Task: estimate the DFT-PBEsol result for neutral V_Rh (site 2 of 2) in Co1 Fe1 Rh2 (I-4m2) (32-atom cell, chemical potentials of the pure elements).
Answer: formation energy E_f 2.14 eV

Q: What does DFT (r2SCAN) give for neutral V_Ru (site 2 of 2) in O8 Ru3 Sr2 (C2/m) (26-atom cell, chemical potentials of the pure elements) (remark: doubtful)?
A: The formation energy E_f is 1.75 eV.

Q: What does DFT (r2SCAN) give for neutral Ga_Al in Al4 Ga2 La1 Pd1 (P4/mmm) (32-atom cell, chemical potentials of the pure elements) (remark: doubtful)?
A: The formation energy E_f is 0.20 eV.

Q: What does DFT (r2SCAN) give for neutral V_Te (site 1 of 2) in Pd3 Rh1 Te6 (R3) (30-atom cell, chemical potentials of the pure elements) (remark: doubtful: it includes the strain energy of another functional's geometry)?
A: The formation energy E_f is 1.02 eV.

Task: estimate the hybrid DFT (HSE06) result for neutral V_Pd (next to 2 Cu, 6 In and 6 Pd) in Cu1 In5 Pd6 (C2/m) (24-atom cell, chemical potentials of the pure elements) (remark: doubtful: it includes the strain energy of another functional's geometry).
Answer: formation energy E_f 1.17 eV

Q: What does mBEEF give for neutral V_Ni in Nb1 Ni4 Rh1 (F-43m) (24-atom cell, chemical potentials of the pure elements) (remark: doubtful: it includes the strain energy of another functional's geometry)?
A: The formation energy E_f is 1.61 eV.

Task: estimate the r²SCAN+SOC result for a neutral Ge vacancy (site 2 of 3) in IrGe2 (C2/m) (36-atom cell, Ge-rich) (remark: doubtful: it includes the strain energy of another functional's geometry).
Answer: formation energy E_f 1.66 eV

Q: What does SCAN+rVV10 give for neutral V_S (site 2 of 4) in Mg2 S4 Se1 Zn3 (Cm) (30-atom cell, chemical potentials of the pure elements) (remark: doubtful: it includes the strain energy of another functional's geometry)?
A: The formation energy E_f is 4.42 eV.

Task: estimate the MACE-MPA-0 (machine-learned potential) result for neutral V_In (next to 4 P) in Al6 As3 In2 P5 (P3m1) (64-atom cell, chemical potentials of the pure elements).
Answer: formation energy E_f 2.92 eV

Q: What does DFT-PBEsol give for neutral V_Ge (site 8 of 8) in Ge8 Si1 Sn3 (Cm) (36-atom cell, chemical potentials of the pure elements)?
A: The formation energy E_f is 1.21 eV.

Q: What does r²SCAN+rVV10 give for neutral I_Te in Co1 I1 Te1 (Pmmn) (24-atom cell, chemical potentials of the pure elements)?
A: The formation energy E_f is -0.12 eV.

Task: estimate the TPSS result for a neutral Pt interstitial in Ca2Pt3PdSi4 (C222) (30-atom cell, from the pure elements) (remark: doubtful: it includes the strain energy of another functional's geometry).
Answer: formation energy E_f 1.26 eV

Q: What does SevenNet-0 (machine-learned potential) give for a neutral F interstitial in Ag3SbF12 (P-1) (32-atom cell, from the pure elements)?
A: The formation energy E_f is 0.02 eV.

Task: estimate the DFT-PBEsol result for a neutral F interstitial in TlFeF6 (R-3) (32-atom cell, from the pure elements).
Answer: formation energy E_f -0.17 eV

Task: estimate the hybrid DFT (HSE06) result for neutral V_P (next to 3 Al and 1 In) in Al1 As1 In1 P1 (P1) (32-atom cell, chemical potentials of the pure elements) (remark: doubtful: it includes the strain energy of another functional's geometry).
Answer: formation energy E_f 4.17 eV

Task: estimate the DFT-PBEsol result for neutral Pd_Mg (next to 4 Hf, 2 Mg and 8 Pd) in Hf1 Mg3 Pd4 (I4/mmm) (32-atom cell, chemical potentials of the pure elements).
Answer: formation energy E_f 0.59 eV

Q: What does DFT (r2SCAN) give for neutral Hf_Ni in Al1 Hf4 Ni1 (I422) (24-atom cell, chemical potentials of the pure elements)?
A: The formation energy E_f is 1.79 eV.

Q: What does DFT (r2SCAN) give for neutral Cd_i in Cd8 S1 Se1 Te6 (R3m) (48-atom cell, chemical potentials of the pure elements)?
A: The formation energy E_f is 1.76 eV.

Task: estimate the BLYP result for neutral V_Sc (site 3 of 3) in In2 N6 Sc3 Y1 (C2) (36-atom cell, chemical potentials of the pure elements) (remark: doubtful: it includes the strain energy of another functional's geometry).
Answer: formation energy E_f 8.42 eV

Task: estimate the r²SCAN+D4 result for a neutral P interstitial in Al4P3As (Amm2) (32-atom cell, from the pure elements) (remark: doubtful: it includes the strain energy of another functional's geometry).
Answer: formation energy E_f 3.60 eV

Task: estimate the rVV10 result for a neutral F interstitial in Hf2Pt2Se5Te3 (Pm) (24-atom cell, from the pure elements).
Answer: formation energy E_f -2.20 eV

Task: estimate the DFT (LDA) result for a neutral H interstitial in P (Amm2) (24-atom cell, from the pure elements) (remark: doubtful: it includes the strain energy of another functional's geometry).
Answer: formation energy E_f 0.16 eV

Task: estimate the BEEF-vdW result for neutral V_Sb in As1 K2 Pb2 Sb1 (P3m1) (24-atom cell, chemical potentials of the pure elements) (remark: doubtful: it includes the strain energy of another functional's geometry).
Answer: formation energy E_f 1.23 eV

Task: estimate the DFT-PBEsol result for neutral Cd_Sb in Cd2 La2 O2 P1 Sb1 (P4mm) (32-atom cell, chemical potentials of the pure elements) (remark: doubtful).
Answer: formation energy E_f 1.53 eV